harmonic transition-state theory on r²SCAN+rVV10//rev-vdW-DF2 run on MoO2(CH3)Br + H → MoO2Br + CH4 reaction with all species adsorbed on Mo(110) (remark: the same calculation in rev-vdW-DF2 missed its lab check on barriers; only an estimate, as no saddle converged) finished: 200 °C forward rate constant per site at unit coverages, log10(k/s⁻¹) = -5.5, 300 °C forward rate constant per site at unit coverages, log10(k/s⁻¹) = -2.1, 400 °C forward rate constant per site at unit coverages, log10(k/s⁻¹) = 0.3, log10 of the backward rate constant in site⁻¹ s⁻¹ at 300 °C and unit coverages = 1.0
PBE0-D3(BJ)//ωB97X-D3(BJ) run on reaction SiCl3(SH)(g) → SiCl2(SH)(g) + Cl(g) (remark: not checked against measurements) finished: bond dissociation energy D_0 = 4.51 eV
LAK on r²SCAN geometries run on a-In–Ga–Zn–O with cation ratio In:Ga:Zn = 1:3:6, O atom (bonded to 1 Ga and 2 Zn; to 1 In, 1 Ga and 2 Zn without the defect; 2.65 Å from the defect) at interstitial H (charge -1; as a hydroxyl; nearest metals Zn at 2.4 Å, Zn at 2.4 Å, Zn at 2.6 Å, Zn at 2.7 Å and In at 2.7 Å) (remark: such values missed their lab check; a learned potential made the glass; it may ionize in a larger cell; metals trap two of the electrons, and in HSE06 such forms are almost never as stable as charge +1) finished: C_Q(¹⁷O) = 2.88 MHz
r²SCAN on r²SCAN+rVV10 geometries run on adsorbate-free Ir (111) facet, F atom (bonded to Ir of the surface; one of 3 alike) of reacted SF6 (split into F3S (on Ir) and 3 × F (on Ir)), surface concentration Γ = 0.98 nm⁻² (remark: other products may be lower) finished: ground-state q_Bader(F) = -0.61 e, q_Bader(F) with the core hole (hole charge included) = -0.01 e, ΔN_Bader of the adsorbate (core-hole state minus ground state, overestimates charge transfer) = 0.51
optB88-vdW//rev-vdW-DF2 run on reaction TiCpCl3(g) + 2 SiCl4(g) + 8 H2(g) → TiSi2(s) + 5/2 C2H4(g) + 11 HCl(g) (remark: this method missed its lab check, putting depositions too far uphill) finished: ΔE_rxn (electronic) = 9.71 eV, ΔG_rxn (200 °C, each gas at 1 bar) = 7.68 eV, ΔG_rxn (300 °C, each gas at 1 bar) = 7.19 eV, ΔG_rxn (400 °C, each gas at 1 bar) = 6.72 eV
RPBE on r²SCAN+rVV10 geometries run on Re adatom on a free-standing 1H-WS2 monolayer containing a single top-layer S vacancy (remark: the same calculation in r2SCAN+rVV10 missed its lab check) finished: energy at the most stable site relative to an adatom on the pristine sheet = -3.08 eV, energy relative to an adatom on the pristine sheet at the transition state for passing through = 0.95 eV
rev-vdW-DF2 run on layer of C adatoms on NiSi(010) with Ni/Si termination (lattice constants b < a < c), slab cell with a surface area of 1.16 nm² (remark: not checked against measurements; the surface itself rearranges) finished: average formation energy per adsorbed species at 8.7 per square nanometre, relative to CH4 and H2 in the gas phase = 2.31 eV, average formation energy per adsorbed species at 10.4 per square nanometre, relative to CH4 and H2 in the gas phase = 2.39 eV, average formation energy per adsorbed species at 11.3 per square nanometre, relative to CH4 and H2 in the gas phase = 2.47 eV
PBEsol on rescaled r²SCAN geometries run on Ag (space group Fm-3m), free-standing 1.32 nm diameter [110] nanowire, 23 atoms per repeat (remark: this method missed its lab check on elements' work functions) finished: workfunction ϕ = 4.42 eV
r²SCAN on HSE06 geometries run on aluminum nitride (AlN), O-on-N substitution adjacent to a N vacancy defect (ON–VN), +1 charge state, S = 1/2, symmetry close to Cs finished: combined contribution of all aluminum atoms to the net spin magnetisation = 0.70 electrons, combined contribution of all nitrogen atoms to the net spin magnetisation = 0.23 electrons, combined contribution of all oxygen atoms to the net spin magnetisation = 0.07 electrons
harmonic transition-state theory on RPBE//rev-vdW-DF2 run on CH3NC + O → CH2NC + OH reaction with all species adsorbed on Ru(0001) finished: 200 °C forward rate constant per site at unit coverages, log10(k/s⁻¹) = -2.0, 300 °C forward rate constant per site at unit coverages, log10(k/s⁻¹) = 0.5, 400 °C forward rate constant per site at unit coverages, log10(k/s⁻¹) = 2.2, log10 of the backward rate constant in site⁻¹ s⁻¹ at 300 °C and unit coverages = 6.9
r²SCAN+rVV10 run on amorphous La2Si2O7, reaction Si-O + H2O → Si-OH + H-O of one molecule with one Si-O bond, at one 1.64 Å bond picked as typical, with the attacked Si bonded to 4 O, and the leaving O to 1 Si and 2 La at angles of 95° and 118° to the bond, with the molecule beside it, before it reacts (remark: a learned potential made the glass; other bonds change too) finished: partial charge of the attacked silicon from Bader analysis = 3.22 e, net Bader charge on the departing O = -1.50 e, AIM charge on the oxygen atom from the reactant molecule = -1.32 e, Bader charge on the transferred H atom = 0.66 e
HSE06 (relaxed in HSE06) run on N occupying the oxygen site in amorphous 1:3:2 In-Ga-Zn oxide, O site with Ga–O = 1.89 Å and Zn–O = 1.99, 1.99, 2.00 Å before defect formation (remark: a learned potential made the glass; not checked against measurements, and a related check on crystals missed; the RPA puts such levels lower in energy; one site in one model) finished: (+/-) charge transition level below the CBM = 0.96 eV
r²SCAN+rVV10 run on unsupported (101) nanosheet comprising 8 cationic layers of orthorhombic Pca21-HfO2, polar axis: c, biaxial strain: +3%, adsorbates per 39 Å² cell: 1 OH⁻ (positive face) + 1 H⁺ (negative face) (remark: not checked against measurements; sensitive to the arrangement of H; the k-mesh can miss a band edge) finished: ionization energy (IE) of the surface toward which the polarization points = 7.05 eV, ionization energy of the negative polar surface = 5.29 eV, electron affinity (positive polarization face) = 3.43 eV, Eea (negatively polarised face) = 1.67 eV, computed band-gap energy (counting any surface states) = 3.62 eV
ωB97M-V//r²SCAN+rVV10 run on ZrCl4 adsorbed on a-Si2N2O (1.7 NH2 nm⁻², 3.4 OH nm⁻², 3.4 NH nm⁻²), coverage 0.85 × 10¹⁴ cm⁻², molecular state (remark: not checked against measurements; one small patch, and a learned potential made the glass; the surface is metastable, as it has a lower form) finished: binding energy to the surface (negative if bound) = -1.90 eV
PBEsol + non-self-consistent spin-orbit coupling on rescaled r²SCAN geometries run on PtAl (space group P213), free-standing 0.55 nm diameter [100] nanowire, 8 atoms per repeat, as Al4Pt4, 300 K, current along the wire (remark: not checked against measurements; partly reconstructed from the ideal cut) finished: G_ball = 3.50 G₀, area-normalized ballistic conductance = 1.14 ×10¹⁵ S/m², ballistic conductance per area normalized to the bulk value = 5.79, σ/σ_bulk (same constant τ) = 8.06
r²SCAN+rVV10 run on OH-terminated amorphous SiO2 (4.1 OH nm⁻²), reaction O-[C4H12NSi]* + AlMe2(OiPr) → O-AlMe(OiPr)* + [C4H12NSi]Me (AlMe2(OiPr) = isopropoxodimethylaluminium) at a full inhibitor layer of bis(dimethylamino)dimethylsilane (bound by SiMe2(NMe2)2 + H* → SiC4H12N* + C2H7N; 2.1 per nm²), in-plane cell area 1.45 nm² (remark: one patch of a glass that a learned potential made; the slab has a lower form) finished: partial charge of the reacting O atom at the transition state from Bader analysis = -1.67 e, partial charge of the reacting Si atom at the transition state from Bader analysis = 3.04 e, partial charge of the reacting Al atom at the transition state from Bader analysis = 2.48 e, partial charge of the reacting C atom at the transition state from Bader analysis = -0.81 e